Simulation summary

1. V5Ge3 (I4/mcm), (321) surface: r2SCAN surface energy 1.99 J/m2